compound & space group & system & functional & remark & result \\
\hline
MeSH adsorbed on bare CoSi2(111), ending in a Si-Co-Si trilayer & - & coverage 0.91 per nm², intact & RPBE & not checked against measurements & adsorption energy (negative if bound) -0.32 eV \\
N in place of one Co atom in the top plane of the ferromagnetic Co(0001) surface & - & N relaxes off the site & RPBE on rescaled rev-vdW-DF2 geometries & the same calculation in rev-vdW-DF2 missed its lab check on pure metals; metastable, as the impurity lies lower away from the site & N-for-Co substitutional energy with μ(N) = E(NH3, gas) − (3/2)E(H2, gas) and μ(Co) = E(FM bulk Co) per atom 2.31 eV; impurity segregation energy, E(this site) − E(same site type 4.0 Å deep) -0.75 eV \\
substitutional N at the O site in a-InGaZnO with In:Ga:Zn = 2:1:2 & - & at an O site originally bonded to Zn at 2.03 Å, Zn at 2.08 Å, In at 2.11 Å, In at 2.25 Å, Fermi level at the conduction band minimum, against ½N2 and ½O2 & DD-PBE0 & a learned potential made the glass; not checked against measurements, and a related check on crystals missed; one site in one model & E_f (q = +1) 5.70 eV; E_f (q = -1) 3.57 eV \\
threefold-coordinated Si atom with one dangling bond and three N neighbours, near the interface between Si3N4 and the polar faces of GaN & - & 1.0 Å into the amorphous Si3N4 from interface 2, the N face, (000-1), of GaN against Si3N4, total charge 0, reaction: Si• + H2S → Si-SH + H & HSE06 & one path at one site in one model; the bonds that change differ from those named; the end was held apart, and is no minimum; the path dips below its end; not checked against measurements & EFS − E(DB⁰) − E(H2S, gas) 1.61 eV \\
SiMe2Cl2 adsorbed on bare C54-TiSi2(001) & - & coverage 0.64 per nm², reacted: split into SiC2H6Cl (on Si and Ti) and Cl (on Ti), 1 Si-Cl bond opened & r²SCAN+rVV10 & not checked against measurements; the thin slab distorts; the surface is metastable, as it has a lower form; other products may be lower & reactive chemisorption energy, gas-phase reference (negative = exothermic) -2.27 eV \\
gaseous V(vinyl)Cl3 & - & name: trichloro(vinyl)vanadium & ωB97X-D3(BJ) & - & Hirshfeld charge of the vanadium atom 0.37 e; sum of Hirshfeld atomic charges over the vinyl group -0.02 e; least positive Hirshfeld partial charge among the chlorine atoms -0.13 e; highest net charge on an individual chlorine atom from Hirshfeld population analysis -0.11 e; Hirshfeld spin density on V 0.97; Hirshfeld spin density on the vinyl ligand -0.02 \\
short-circuited TaN(111)/Pca2_1-HfO2(001)/TaN(111) heterostructure with each electrode terminated by its Ta plane & - & 8 cation planes thick, rock-salt TaN strained to fit the film, abrupt single-domain model, polarization counted from cubic fluorite & PBEsol with a finer k-mesh on r²SCAN+rVV10 geometries & the same calculation in r2SCAN+rVV10 missed its lab check; an electrode reconstructed; includes any change in the interface's bonding & ΔΦB for electrons (P away from electrode − P toward electrode) -0.62 eV \\
interstitial H in amorphous Ga-Zn oxide (Ga:Zn = 1:1) & - & 162-atom sample no. 1, Fermi level at the conduction band minimum, against ½H2 & HSE06 (relaxed in HSE06) & a learned potential made the glass; not checked against measurements & ΔEf of the most stable configuration among the sites, q = +1 -0.41 eV; formation energy E_f at the most favorable site for charge -1, with the -1 state restricted to the hydride -0.21 eV \\
dissociation of adsorbed CH3CCH into adsorbed CH3C and CH on the Si-terminated Mo3Si(110) surface & - & - & rev-vdW-DF2 & - & TS bond distance of the cleaving C–C bond 2.17 Å; magnitude of the imaginary frequency at the transition state in the rigid-slab approximation 279 cm⁻¹; net charge on the adsorbate at the saddle point (Bader partitioning) -1.80 e; ΔZPE‡ (forward) -0.09 eV \\
gas-phase reaction e + CoBr2 → CoBr + Br⁺ + 2e & - & - & ωB97M-V//ωB97X-D3(BJ) & not checked against measurements & 0 K thermochemical threshold energy 15.15 eV \\
interstitial hydrogen in amorphous indium gallium oxide (In:Ga = 1:5) & - & mean over samples & HISS & a learned potential made the glass; not checked against measurements & +1/-1 charge-state transition level measured downward from the CBM (each charge at its preferred site, non-hydride configurations excluded at -1) -0.15 eV; defect level +1/-1 below EC (positive = below the CBM), with each charge state at its minimum-energy site -0.04 eV \\
gaseous SeH(tBu) & - & name: (tert-butyl)hydridoselenium & ωB97M-V//ωB97X-D3(BJ) & not checked against measurements; spin-contaminated; the ion is at best metastable & negative-ion vertical detachment energy (ion made up of loosely held fragments) 2.29 eV \\
amorphous Ta2O5 with 4.7 OH per nm² & - & pyridine adsorbed, 1.27 nm² cell, gas at 10 Pa & transition-state theory on optB88-vdW//r²SCAN+rVV10 & not checked against measurements; one patch of a glass that a learned potential made; the slab has a lower form & log10(θ) at adsorption-desorption equilibrium for the intact molecule, 250 °C, reactions ignored -0.1 \\
amorphous InGaZnO4 & - & Zn atom (bonded to 4 O; 2.94 Å from the defect) at an O vacancy holding two H (charge 0; as two H on metals; the missing O was bonded to 3 In and 1 Zn; nearest metals In at 2.1 Å, In at 2.3 Å, Zn at 2.3 Å, In at 2.4 Å and Zn at 2.9 Å) & r2SCAN & such values missed their lab check; a learned potential made the glass; includes a lasting rearrangement of the glass & zinc-67 quadrupolar coupling C_Q 16.5 MHz; quadrupolar asymmetry 0.30 \\
the reaction Rh(EtCp)(cod)(g) + 9/4 CH3OH(g) → Rh(s) + 15/2 C2H4(g) + 9/4 CO(g) & - & cod: 1,5-cyclooctadiene & CCSD(T) with measured sublimation enthalpies & - & reaction enthalpy at 298 K 4.66 eV \\
single Ir adatom on free-standing monolayer h-BN with a six-atom ring vacancy & - & - & r²SCAN+rVV10 & not checked against measurements; the atom falls into the opening, which then holds it; leaving the opening costs more & penetration barrier through the sheet from the landing site 0.00 eV \\
the second transition state in the aqueous cleavage of the Si-O bond of Si(OH)3-OPO(OH)2 (a cluster model of phosphosilicate glass) by acid hydrolysis with H3O⁺ & - & 3 further explicit waters, etchant at 1 mol/L, associative path; at this point: H transfer & ωB97M-V/SMD//B3LYP-D4 & - & Wiberg bond index of the Si–O bond to the leaving group 0.48; IAO net charge q(Si) of the central atom 1.90 e; partial charge on the leaving oxygen from intrinsic atomic orbital analysis -0.98 e \\
hydroxylated monoclinic ZrO2(-111) with 4.5 bridging OH/nm² & - & reaction OH* + aniline → NHPh* + H2O (surface group's replacement), 1.33 nm² cell & ωB97M-V//r²SCAN+rVV10 & not checked against measurements; the barrier may be largely the molecule's release from another site; the product isn't quite the equation's & energy barrier measured from the adsorbed state 0.37 eV; transition-state energy relative to the separated reactants -1.17 eV; activation energy of the reverse reaction starting from the adsorbed products 0.08 eV; overall barrier height, largest energy difference between any state and a later, higher one, counting desorption 1.51 eV \\
clean ruthenium (0001) surface & - & reaction HfCp(NMe2)3 → Hf(C5H5)(NMe2)2* + NMe2* (HfCp(NMe2)3 = (cyclopentadienyl)tris(dimethylamido)hafnium) at a full inhibitor layer of diethyl sulfide (bound by Et2S → C2H5S* + C2H5*; 2.5 per nm²), 1.57 nm² cell, gas at 10 Pa & transition-state theory on r²SCAN+rVV10 & not checked against measurements; from a constrained structure, not a true saddle; the inhibitors move aside, over an unknown barrier; with estimated vibrations & log10 A (s⁻¹), reaction from the adsorbed state, 250 °C 8.4; log10 of the forward rate constant from the adsorbed state (s⁻¹) at 250 °C -14.1 \\
regular Hf–O bond near the interface between amorphous InGaZnO4 and amorphous HfO2 on top of it & - & 1.5 Å into the amorphous HfO2 from interface 2, total charge 0, reaction: Hf-O + H2 → Hf-H + H-O & r²SCAN+rVV10 & one path at one site in one model; not checked against measurements & initial-state energy relative to the isolated neutral site and gas-phase H2 1.35 eV; energy of the reaction-path end point relative to the neutral site and H2 at infinite separation 1.74 eV \\
gas-phase dissociative electron attachment e⁻ + Hf(NMe2)(OH)2 → Hf(NMe2)(OH)⁻ + OH & - & - & CCSD(T)//ωB97X-D3(BJ) & not checked against measurements & 0 K thermochemical threshold energy 5.30 eV \\
FE o-phase HfO2 (Pca2_1) containing clusters of adjacent substitutional La atoms (12.5% of cations) and compensating O vacancies (3.12% of O sites) & - & stress-free, Hf28La4O62 cell & r2SCAN & not checked against measurements; the polar phase is strongly distorted; uncertain, as one strain is very soft & VRH bulk modulus 202 GPa; VRH shear modulus 87 GPa \\
the reaction Si(CH3)2* → SiCH3* + CH3* on Ir(111) & - & - & harmonic transition-state theory on RPBE//rev-vdW-DF2 & - & log10 of the forward rate constant in s⁻¹ at 200 °C 8.3; log10 of the forward rate constant in s⁻¹ at 300 °C 8.9; log10 of the forward rate constant in s⁻¹ at 400 °C 9.4; log10 of the reverse rate coefficient in s⁻¹ per surface site at 300 °C, for unit coverages of the reacting species 5.6 \\
neutral Sn atom interacting with a neutral Lu atom in vacuum & - & lowest electronic state found, spin-unrestricted & scalar-relativistic r²SCAN & - & net number of unpaired electrons at 0.9 Å 3; net number of unpaired electrons at 1 Å 3; net number of unpaired electrons at 1.1 Å 1; net number of unpaired electrons at 1.2 Å 1; net number of unpaired electrons at 1.3 Å 1; net number of unpaired electrons at 1.4 Å 1 \\
gas-phase dissociation ZrCl3(OPh)⁻ → ZrCl3 + OPh⁻ & - & - & ωB97M-V//ωB97X-D3(BJ) & not checked against measurements & energy of dissociation at 0 K 3.36 eV \\
the gas-phase reaction Ga(acac)3 + H2O → Ga(OH)(acac)2 + Hacac & - & acac: acetylacetonato & transition-state theory on ωB97M(2)//PBE0-D3(BJ) & not checked against measurements; a lower saddle may have been missed; the barrier from the reactants' complex may be much higher & log10(k_obs/s⁻¹) under pseudo-first-order conditions, 100 Pa co-reactant, 200 °C -7.1; log10(k_obs/s⁻¹) under pseudo-first-order conditions, 100 Pa co-reactant, 300 °C -5.5; log10(k_obs/s⁻¹) under pseudo-first-order conditions, 100 Pa co-reactant, 400 °C -4.3 \\
amorphous In-Ga mixed oxide with a molar In-to-Ga ratio of 1:2 & - & O atom (bonded to 3 In and 1 Ga; 3.35 Å from the defect) at an O vacancy (charge 0; the missing O was bonded to 2 In and 2 Ga; nearest metals Ga at 1.5 Å, In at 1.9 Å, In at 2.3 Å, Ga at 2.5 Å and Ga at 3.4 Å) & r2SCAN & such values missed their lab check; a learned potential made the glass & ¹⁷O quadrupole coupling C_Q (eQV_zz/h) -2.37 MHz; quadrupolar asymmetry 0.70 \\
amorphous multicomponent oxide with In, Ga and Zn cations in a mole ratio of 1:3:6 & - & O atom (neighbours Ga at 1.84 Å (which has 4 O), Ga at 1.88 Å (4 O), Zn at 1.98 Å (4 O); 3.63 Å from the defect) at an O vacancy (charge 0; the missing O was bonded to 2 Ga and 1 Zn; nearest metals Ga at 1.3 Å, Ga at 1.3 Å, Zn at 3.0 Å, Zn at 3.0 Å and Zn at 3.5 Å) & r²SCAN ΔSCF & not checked against measurements; a learned potential made the glass; includes a lasting rearrangement of the glass & O 1s XPS binding energy shift vs. the mean over O atoms in the defect-free film 0.01 eV \\
HfZrO4 & Pc, #7 & N-for-O substitution, polar orthorhombic phase, Hf and Zr in alternate (001) planes, charge 0, spin 1/2, on the O site with 2 Hf and 1 Zr at a mean 2.11 Å, about C1 symmetry, nucleus: O with 2 Zr at 2.13 to 2.26 Å and 2 Hf at 2.14 to 2.24 Å, 2.78 Å from the atom with the most spin & PBEsol on HSE06 geometries & this charge is never the stable one & ¹⁷O Fermi contact term -9.06 MHz; anisotropic ¹⁷O hyperfine coupling constant b (A∥ = a + 2b) -4.98 MHz; ¹⁷O CQ -1.56 MHz; local spin population from Voronoi analysis 0.031 electrons \\
reaction ScCp2Cl(g) + 12 Al(CH3)2Cl(g) → Al3Sc(s) + 2 AlCp(g) + 6 Al(CH3)Cl2(g) + AlCl(g) + 18 CH3(g) & - & - & RPBE//rev-vdW-DF2 & this method missed its lab check, putting depositions too far uphill & reaction energy from total electronic energies 35.03 eV; ΔG at 200 °C with each gas at 1 bar 24.73 eV; ΔG at 300 °C with each gas at 1 bar 22.94 eV; ΔG at 400 °C with each gas at 1 bar 21.17 eV \\
molecular O2 at an interstitial site in a-Ga-Zn-O (Ga:Zn atomic ratio 1:5) & - & at a site beside a void where it rests at charge 0 as a triplet O2 molecule, with O bonded to no metal, and O bonded to Zn at 2.38 Å & HSE06 & a learned potential made the glass; not checked against measurements, and a related check on crystals missed; one site in one model & (0/-1) charge transition level below the CBM 1.25 eV \\
bare W(100) & - & one impact of a neutral 8 eV He atom, incident along the normal, on a line that passes 0.42 Å from W at the top and 1.76 Å from W 1.5 Å below the top, slab at 0 K, depths below the host's highest atom, negative above it & r²SCAN molecular dynamics & one trajectory, not a mean & depth of the incident particle at 20.2 fs -1.82 Å; depth of the incident particle at 23.7 fs -2.35 Å; depth of the incident particle at 27.1 fs -2.89 Å; depth of the incident particle at 30.6 fs -3.43 Å; depth of the incident particle at 34 fs -3.97 Å \\